Calculated properties

formula, space group, method, result
rhombohedral MgHg₃Cl₈, No. 166, r2SCAN+rVV10, quadrupole coupling size (Hg) 56.1 MHz; highest NQR line (Hg) 28.1 MHz
monoclinic KHgBC₃N₃Cl, No. 14, r²SCAN, quadrupole coupling size (Hg) 649 MHz; highest NQR line (Hg) 325 MHz; field gradient Vzz (B) 0.088 ×10²¹ V/m²; field gradient's asymmetry (B) 0.49; quadrupole coupling size (B) 0.086 MHz; highest NQR line (B) 0.045 MHz
orthorhombic BaAu₂Ga, No. 59, r²SCAN, quadrupole coupling size (Au) 306 MHz; highest NQR line (Au) 154 MHz
rhombohedral Rb₂IrNb₃O₁₂, No. 166, r²SCAN, quadrupole coupling size (Ir) 309 MHz; highest NQR line (Ir) 154 MHz
orthorhombic Ti₂Rh₅Ir, No. 55, r²SCAN, quadrupole coupling size (Ir) 139 MHz; highest NQR line (Ir) 69.9 MHz
LaAuPb, P63/mmc, r²SCAN, quadrupole coupling size (Au) 346 MHz; highest NQR line (Au) 173 MHz
monoclinic Ca₈Mg₂Ir, No. 12, r²SCAN, quadrupole coupling size (Ir) 363 MHz; highest NQR line (Ir) 182 MHz
rhombohedral NaSn₃SbTe₅, No. 160, r2SCAN+rVV10, quadrupole coupling size (Sb) 1.19 MHz; highest NQR line (Sb) 0.357 MHz
monoclinic Ba₈IrIn₂, No. 12, r²SCAN, quadrupole coupling size (In) 87.6 MHz; highest NQR line (In) 14.0 MHz
hexagonal ScIr₃B₃, No. 176, r²SCAN, quadrupole coupling size (Ir) 317 MHz; highest NQR line (Ir) 160 MHz
orthorhombic Ca₂Ag₃Au₄, No. 69, r²SCAN, quadrupole coupling size (Au) 253 MHz; highest NQR line (Au) 127 MHz
tetragonal Ta₂Mn₂Ir₂GaAl, No. 115, r²SCAN, quadrupole coupling size (Ir) 49.5 MHz; highest NQR line (Ir) 28.1 MHz
hexagonal Zr₃NiRhAuZn₃, No. 174, r²SCAN, quadrupole coupling size (Au) 238 MHz; highest NQR line (Au) 119 MHz
tetragonal SrAu₂S₄, No. 88, r²SCAN, quadrupole coupling size (Au) 324 MHz; highest NQR line (Au) 164 MHz
tetragonal Ba₂AuGa₃Al₄, No. 115, r²SCAN, quadrupole coupling size (Au) 181 MHz; highest NQR line (Au) 90.7 MHz
monoclinic PdAu₂Sb₄, No. 12, r²SCAN, quadrupole coupling size (Au) 117 MHz; highest NQR line (Au) 61.4 MHz